Simulation summary

MgIn₃Ga (P1̄) was studied in r²SCAN, where its optical reflectivity R at 450 nm equals 86 %, its optical reflectivity R at 550 nm equals 85 %, its optical reflectivity R at 633 nm equals 85 % and its optical reflectivity R at 650 nm equals 85 %. Within r²SCAN, LaNi₂Au (Pmma) is found to have an optical reflectivity R at 450 nm of 52 %, an optical reflectivity R at 550 nm of 54 %, an optical reflectivity R at 633 nm of 54 % and an optical reflectivity R at 650 nm of 55 %. Within r²SCAN, HfNi4Al8 (I4/mmm) is found to have an optical reflectivity R at 450 nm of 48 %, an optical reflectivity R at 550 nm of 52 %, an optical reflectivity R at 633 nm of 55 % and an optical reflectivity R at 650 nm of 56 %. ZrPS (Immm) was studied in r²SCAN, where its optical reflectivity R at 450 nm equals 43 %, its optical reflectivity R at 550 nm equals 39 %, its optical reflectivity R at 633 nm equals 35 % and its optical reflectivity R at 650 nm equals 34 %. Y3Rh9Zn3Si2 (P-62m) was studied in r²SCAN, where its optical reflectivity R at 450 nm equals 47 %, its optical reflectivity R at 550 nm equals 54 %, its optical reflectivity R at 633 nm equals 55 % and its optical reflectivity R at 650 nm equals 55 %. CoRh4Al5 (P4/mmm) was studied in r²SCAN, where its optical reflectivity R at 450 nm equals 42 %, its optical reflectivity R at 550 nm equals 46 %, its optical reflectivity R at 633 nm equals 49 % and its optical reflectivity R at 650 nm equals 50 %. Within r²SCAN, VCr₂Ru (F4̄3m) is found to have an optical reflectivity R at 450 nm of 59 %, an optical reflectivity R at 550 nm of 60 %, an optical reflectivity R at 633 nm of 62 % and an optical reflectivity R at 650 nm of 62 %. Within r²SCAN, Sr2PtCu3Sb4 (P-4m2) is found to have an optical reflectivity R at 450 nm of 48 %, an optical reflectivity R at 550 nm of 36 %, an optical reflectivity R at 633 nm of 39 % and an optical reflectivity R at 650 nm of 39 %.